Calculated properties

MgNi2Sb (Immm) by GAM -> DOS within ~0.4 eV of E_F 0.441 states/eV per atom
ordered WIn0.5Ga0.5O4 (Imm2), at 6 GPa by DFT-HSE06 -> DOS within ~0.4 eV of E_F 0.293 states/eV per atom
TaB2F8 (C2/m) by r2SCAN+rVV10 (remark: doubtful: a missing or small moment may come from starting with too little spin, or none) -> DOS within ~0.4 eV of E_F 0.423 states/eV per atom
Zr4CN (Cmmm) by LAK -> DOS within ~0.4 eV of E_F 0.521 states/eV per atom
ordered HgCuAs0.75P0.25 (I4mm) by DFT (LDA) -> DOS within ~0.4 eV of E_F 0.337 states/eV per atom
Co4SnSi7 (P-43m) by r2SCAN-L -> DOS within ~0.4 eV of E_F 0.356 states/eV per atom
Ni3Ga2Al (P4/mmm) by DFT-PBEsol -> DOS within ~0.4 eV of E_F 0.464 states/eV per atom
Na2ScMnSe4 (P2/m) by DFT-HSE06 -> DOS within ~0.4 eV of E_F 0.155 states/eV per atom, spin polarisation of the electronic states near the Fermi level 94.92 %, maximum atom-resolved spin moment 4.291 μB
ordered In2.5Al0.5N2As (P3m1) by DFT (LDA) -> DOS within ~0.4 eV of E_F 0.169 states/eV per atom
TiMo3S2Se6 (P3m1), -4.5% biaxial strain in the (0001) plane, other dimensions held by r2SCAN+D3(BJ) -> DOS within ~0.4 eV of E_F 0.182 states/eV per atom, E_strained − E_unstrained 63.48 meV per atom, mean in-plane normal stress in the tension-positive convention -11.95 GPa
Ca10CuAg (I4/mmm), -2.4% biaxial strain in the (110) plane by DFT-r2SCAN -> DOS within ~0.4 eV of E_F 0.949 states/eV per atom, E_strained − E_unstrained 6.018 meV per atom, mean in-plane normal stress in the tension-positive convention -1.140 GPa
Rh10SnPb (C2/m) by DFT-r2SCAN -> DOS within ~0.4 eV of E_F 1.182 states/eV per atom, Γ-point frequency of the computational cell's topmost phonon branch 223.8 1/cm, ΔE_mix vs. Cmmm Rh5Sn and Cmmm Rh5Pb 2.289 meV per atom